According to rev-vdW-DF2//r2SCAN+rVV10, the reaction Ru(EtCp)2 → C14H17Ru* + H* (by C-H scission; Ru(EtCp)2 = bis(ethylcyclopentadienyl)ruthenium) at a full inhibitor layer of CF3COOH (bound by CF3COOH → C2O2F3* + ½ H2; 6.1 per nm²), less one molecule per cell, on clean Cu(111) surface (1.48 nm² supercell) (remark: not checked against measurements; the adsorbed precursor is ionized, so this holds only at about one per cell) has a reaction barrier from the adsorbed state of 1.68 eV.
At the LAK on r2SCAN geometries level, a Zn atom (bonded to 4 O at 1.92 to 2.15 Å) in a-InGaZnO₄ (cooling rate 270 K/ps) (melt-quench model no. 5, without defects) (remark: such values missed their lab check; a learned potential made the glass) shows a ⁶⁷Zn NMR quadrupolar coupling parameter C_Q of 14.0 MHz.
According to PBEsol (partly with r2SCAN force constants) + T-matrix and Boltzmann transport, the Cu interstitial (Cuᵢ) in elemental silicon (defect charge +1, concentration 1e20 cm⁻³, carrier-phonon scattering not included) (remark: the same calculation in r2SCAN missed its lab check on dopants that give free carriers) has a k_L (T = 300 K, boundary scattering length 20 nm) of 12.3 W/m-K, a k_L (T = 300 K, boundary scattering length 100 nm) of 23.7 W/m-K and a k_L (T = 300 K, boundary scattering length 1000 nm) of 36.7 W/m-K.
At the DFT-LDA level, polar orthorhombic (Pca21) ZrO2 with La on 6.25% of the cation sites, Si on 3.12% of the cation sites and compensating vacancies on 1.56% of the O sites (stress-free, one quasi-random Zr29La2SiO63 cell) (remark: not checked against measurements) shows a cell parameter a of 5.216 Å, a lattice constant b of 5.056 Å and a c of 5.081 Å.
At the ωB97M-V//r2SCAN+rVV10 level, the reaction Ga* + 3 F* + Sn(acac)2(g) → GaF2(acac)(g) + SnF(acac)(g) at the added Ga atom (originally bonded to 6 F) on GaF3(01-12) with one added GaF3 unit (2.01 nm² cell) (remark: r2SCAN+rVV10 missed its lab check on which materials etch) shows an overall reaction energy per removed atom of 1.54 eV.
At the RPBE level, atomic Cl adsorbed on TiN(111), with a full layer of O in the places of the next N (coverage 1.08 per nm²) (remark: an idealized termination; a bond of the surface opens) shows a shortest Cl_ads–Ti_surf bond distance of 2.22 Å.
According to RPBE//r2SCAN+rVV10, the reaction Zr* + 2 BBr3(g) → [2 B in Zr's place, with 2 Br adsorbed]* + ZrBr4(g) at a top Zr atom (originally bonded to 6 O) on clean monoclinic ZrO₂(1̄11) surface (1.33 nm² surface cell) (remark: not checked against measurements) has a reaction energy of the conversion of -4.00 eV.
According to CCSD(T)//ωB97X-D3(BJ), the gas-phase dissociative electron attachment e⁻ + Si(OMe)4 → Si(OMe)3 + OCH3⁻ (remark: not checked against measurements) has a thermochemical threshold E_th(0 K) of 3.88 eV.
According to harmonic transition-state theory on optB88-vdW//rev-vdW-DF2, the elementary step AlHI* → AlH* + I* at the Al/Sc-terminated (111) surface of Al₃Sc (remark: the same calculation in rev-vdW-DF2 missed its lab check on barriers) has a log10 of the forward rate coefficient in s⁻¹ at 200 °C of 12.0, a log10 of the forward rate coefficient in s⁻¹ at 300 °C of 12.2, a log10 of the forward rate coefficient in s⁻¹ at 400 °C of 12.3 and a log10(k_rev/s⁻¹) at 300 °C, per site at unit coverages of 10.7.
At the ωB97X-D3(BJ) level, the reactant complex of the gas-phase reaction HfI4 + cyclo[NHSiH2NHSiH2] → Hf(NHSiH2NHSiH2I)I3 (singlet; second reactant: a molecular model of a silazane ring of two Si; surface modeled: silicon nitride) shows a Hirshfeld charge of the first reactant fragment of -0.12 e.
According to DFT (r2SCAN), a surface Si vacancy on Ru/Si-terminated RuSi(211) (CsCl structure) (unreconstructed surface) (remark: not checked against measurements; this ideal face wouldn't be stable in equilibrium) has a Vineyard prefactor for hopping across [011̄] of 12 THz and an imaginary frequency of the transition state across [011̄] (absolute value) of 3.0 THz.
At the rev-vdW-DF2 level, the reaction Ru(dmbd)(CO)* → Ru(CO)* + dmbd* on Ru(0001) (dmbd: 2,3-dimethylbutadiene) (remark: this method missed its lab check; no saddle, as the path falls straight to the products) shows a barrier along the proposed path, relative to the adsorbed reactant of 0.64 eV.
At the PBE0-D4//rev-vdW-DF2 level, bulk solid Al(C₄H₁₀O)Cl₃ (C₄H₁₀O structure in SMILES: CCOCC) (P21/c molecular crystal with 4 formula units in the primitive unit cell) (remark: the same calculation in rev-vdW-DF2 missed its lab check on differences between like compounds; melting and decomposition are ignored; this method overstates metal-organics' vapor pressures, on average over tenfold) shows a log10 vapour pressure (Pa) at 25 °C of 0.3, a log10 vapour pressure (Pa) at 50 °C of 1.5, a log10 vapour pressure (Pa) at 100 °C of 3.3, a log10 vapour pressure (Pa) at 150 °C of 4.7 and a temperature giving 1 Torr saturation vapor pressure over the solid of 339 K.
At the DFT (PBEsol) level, Be-Ti co-doped wurtzite AlN with 8.33% Be and 8.33% Ti on the cation sites (zero stress, single Al₄₀Be₄Ti₄N₄₈ SQS, monodomain state) (remark: the same calculation in r2SCAN+rVV10 missed its lab check) shows a d33 of 8.7 pm/V, a d31 of -3.2 pm/V, a d15 of -2.4 pm/V and an effective thin-film piezoelectric constant d33,f, clamped in plane, along c of 6.19 pm/V.
At the DFT-LDA level, La-doped wurtzite AlN with La on 8.33% of cation sites ((0001)-oriented film at +2% biaxial strain, single Al₄₄La₄N₄₈ special quasirandom structure, lowest unconstrained polarization-switching path found for 48 formula units) (remark: not checked against measurements) shows an energy barrier for polarization reversal of 60.8 meV per formula unit.
According to scalar-relativistic r2SCAN, an isolated pair of neutral Cd and Lu atoms (lowest electronic state found, positive if the Lu end is positive) has a dipole moment at R = 0.4 Å of 4.92 D, a dipole moment at R = 0.45 Å of 0.39 D, a dipole moment at R = 0.5 Å of 1.57 D, a dipole moment at R = 0.6 Å of 4.40 D, a dipole moment at R = 0.7 Å of 4.75 D and a dipole moment at R = 0.8 Å of 4.74 D.
At the hybrid DFT (HSE06) level, tetragonal (P42/nmc) ZrO2 with In on 12.5% of the cation sites and Nb on 12.5% of the cation sites (stress-free, one quasi-random Zr24In4Nb4O64 cell) (remark: the same calculation in r2SCAN+rVV10 missed its lab check; the tetragonal cell is distorted, and is tetragonal only on average; functionals disagree widely) shows a one third of the trace of the static dielectric tensor at fixed strain of 117.8, a smallest principal component of the clamped static dielectric tensor of 18.4, a middle eigenvalue of the static dielectric tensor at fixed strain of 60.9 and a largest principal static dielectric constant at fixed strain of 274.2.
According to HSE06 (relaxed in HSE06), interstitial O in amorphous In-Ga-Zn-O with an In:Ga:Zn atomic ratio of 1:1:2 (E_F = E_CBM, μ_O = ½E(O₂), peroxide site, bond lengths at q = 0: O(1)–Zn 2.01 Å, O(1)–In 2.17 Å, O(2)–Zn 1.97 Å, O(2)–In 2.29 Å) (remark: a learned potential made the glass; not checked against measurements, and a related check on crystals missed; one site in one model) has a defect formation energy, q = 0 of 0.54 eV.
According to DFT (r2SCAN), an O atom (bonded to 3 Ga and 1 Zn at 1.90 to 2.02 Å) in In-Ga-Zn oxide (amorphous, 2:2:1 metal atomic ratio) (melt-quench model no. 3, without defects) (remark: such values missed their lab check; a learned potential made the glass) has a ¹⁷O quadrupole coupling constant (C_Q) of 2.18 MHz and a quadrupolar asymmetry parameter η_Q of 0.66.
According to hybrid DFT (HSE06), a vacancy on the Si sublattice (V_{Si}) in hafnium(IV) silicate (space group No. 141) (ground-state configuration in each charge state) (remark: not checked against measurements) has a relaxation volume in charge state -1 with the Fermi level at the valence band maximum of 4.5 Å^3 and a defect relaxation volume in charge state -1 at E_F = E_CBM of 0.5 Å^3.
According to transition-state theory on r2SCAN+rVV10, the reaction O-H* + Si2H6 → O-SiH3* + SiH4 (first ligand exchange) on α-cristobalite SiO2(101) with 4.9 single silanols per nm² (1.63 nm² cell) (remark: this method missed its lab check on barriers; a lower path may exist) has a log₁₀ of the rate of crossing the barrier from the gas, per free site, in s⁻¹, at p = 1 Torr and T = 100 °C of -17.0, a log₁₀ of the rate of crossing the barrier from the gas, per free site, in s⁻¹, at p = 1 Torr and T = 200 °C of -13.1, a log₁₀ of the rate of crossing the barrier from the gas, per free site, in s⁻¹, at p = 1 Torr and T = 300 °C of -10.5, a log₁₀ of the rate of crossing the barrier from the gas, per free site, in s⁻¹, at p = 1 Torr and T = 400 °C of -8.7, a common logarithm of the rate constant in s⁻¹ for the adsorbed reactant to cross the barrier at 100 °C of -10.8 and a common logarithm of the rate constant in s⁻¹ for the adsorbed reactant to cross the barrier at 200 °C of -6.1.
At the hybrid DFT (HSE06) level, the complex formed by O substituting for N and F substituting for N (O_{N}–F_{N}) in gallium mononitride (ground-state configuration in each charge state) (remark: the pair may not be bound; its two charges lie on unlike sites or axes; not checked against measurements) shows a transition level ε(+3/+1) measured from the VBM of 2.05 eV, a dε(+3/+1)/dP, referenced to the VBM of -9 meV/GPa and a pressure coefficient of the (+3/+1) transition level relative to the conduction band, as depth below the CBM of 47 meV/GPa.
According to r2SCAN + SOC + Boltzmann transport with a constant mean free path, ReTi₂B₂ (space group No. 127) (r2SCAN-optimized geometry) (remark: the same calculation in r2SCAN missed its lab check; a component's sign depends on the scattering that is assumed; so anisotropic that a polycrystal's value can lie far from the mean) has an initial slope dρ_H/dB of the ordinary Hall resistivity for B ∥ a at 295 K (negative if electron-like) of 0.246 ×10⁻¹⁰ m³/C, a low-field ordinary Hall coefficient R_H at 295 K for B ∥ c of 5.46 ×10⁻¹⁰ m³/C and an ordinary R_H at 295 K (low-field limit, directional average, negative if electron-like) of 1.98 ×10⁻¹⁰ m³/C.
According to a collision-limit estimate on ωB97M-V//PBE0-D3(BJ) with Lindemann falloff, the gas-phase reaction Al(CH3CH(CH2)CH3)2I → Al(CH3CH(CH2)CH3)(CH3CHCH2)I + CH3 (remark: not checked against measurements) has a log k upper limit (base 10, k in s⁻¹) at 300 °C and 100 Pa N₂ of -10.3.